crystal, space group, case, functional, result
MoNi3 intermetallic, "Pmmn, orthorhombic", "(100)-oriented surface, slab thickness = 6.4 Å", PBE, computed band gap 0.00 eV
MoGe2, Pnma, "(001) surface, 8.5 Å film", SevenNet-l3i5 (machine-learned potential), surface energy 1.86 J/m²